Simulation summary

formula & case & theory & remark & energy at the top of the minimum-energy path relative to the unreacted neutral dangling bond and isolated H₂O [eV] \\
\hline
Ge dangling bond back-bonded to three Ge atoms near the SiO₂/Ge(001) interface & 0.7 Å into the Ge from interface 1, total charge 0, reaction: Ge• + H2O → Ge-OH + H & r2SCAN+rVV10 & one path at one site in one model; a route with other bond changes is lower; the released atom ends up bonded, not free; an end point may not be fully relaxed; more than one step, with one saddle converged; not checked against measurements & 1.48 \\
silicon dangling bond with back bonds to two oxygen atoms and one silicon atom near the interface of SiO₂ with Si₀.₇₅Ge₀.₂₅(110) strained to match the silicon lattice & 1.4 Å into the amorphous SiO2 from interface 1, total charge 0, reaction: Si• + H2O → Si-OH + H & LC-ωPBE & one path at one site in one model; the released atom ends up bonded, not free; an end point may not be fully relaxed; more than one step, with one saddle converged; not checked against measurements & 0.52 \\